Computed values

Q: What does r²SCAN+rVV10 give for Pm-3m CoGa(110) on P-3m1 La2O3(0001), fit 3 (remark: this method failed a lab check: work of separation)?
A: The work of separation W_sep is 0.918 J m⁻².

Task: estimate the r²SCAN+rVV10 result for a Bi2Se3O10(100)/SrF2(111) stack.
Answer: work of separation W_sep 0.444 J m⁻², shortest interatomic distance across the interface 2.08 Å and interface dipole potential step ΔV 1.02 eV

Q: What does r²SCAN+rVV10 give for Ag(111) bonded to TaN-ended TaN(10−11) (tungsten carbide structure)?
A: The work of separation W_sep is 1.96 J m⁻², the work of adhesion (lesser of the work of separation and twice the metal surface energy) is 1.96 J m⁻², the θc is 54.4 degrees and the equilibrium interface separation deq is 2.46 Å.

Q: What does r²SCAN+rVV10 give for a Ta2Ni(110)/ZrSiO4(110) stack (remark: this method failed a lab check: work of separation)?
A: The work of separation W_sep is 2.14 J m⁻².

Q: What does r²SCAN+rVV10 give for CdBr2/MoxW1−xS2 (x = 0.5) bilayer?
A: The binding energy per unit area is 13.0 meV Å⁻², the interface spacing is 3.46 Å and the potential step due to the interface dipole is -0.0587 eV.

Q: What does r²SCAN+rVV10 with HSE06 band edges give for PtSeS/InSe bilayer?
A: The conduction band discontinuity ΔEc (positive if higher in the top layer) is -0.498 eV.

Q: What does r²SCAN+rVV10 with HSE06 band edges give for BeO(11-20) covered by LuNbO4(110)?
A: The valence band discontinuity ΔEv (positive if higher in the film) is 0.492 eV and the conduction band discontinuity ΔEc (positive if higher in the film) is -3.90 eV.

Task: estimate the r²SCAN with HSE06 band edges result for a ZrC contact to Si(100) (remark: this method failed a lab check: a barrier's change between two nitrides or other such compounds on Si or Ge).
Answer: electron injection barrier 0.272 eV and hole injection barrier 0.847 eV

Task: estimate the r²SCAN result for Sr2PdSn6 in P-3m1.
Answer: ΔHf -0.48 eV per atom

Task: estimate the r²SCAN+rVV10 with HSE06 band edges result for the Nb(100)/HfO2(010) [Pbca] interface (remark: this method failed a lab check: a barrier's change between two metals on one substrate).
Answer: electron injection barrier 1.20 eV and hole injection barrier 4.81 eV

Task: estimate the a dielectric-dependent hybrid with spin–orbit coupling result for the junction between β-AlxIn1−xGaO3 (x = 0.5) and β-(InxGa1−x)2O3 (x = 0.25) grown on β-Al0.5In0.5GaO3(001).
Answer: conduction band discontinuity ΔEc (positive if higher in the second layer) -0.274 eV, calculated band gap Eg of the first layer 4.66 eV and calculated band gap Eg of the second layer 4.52 eV

Task: estimate the r²SCAN+rVV10 result for a KErS2(10-11)/Bi2GeTe4(0001) stack.
Answer: work of separation W_sep 0.225 J m⁻², shortest interatomic distance across the interface 3.31 Å and interface dipole potential step ΔV -0.672 eV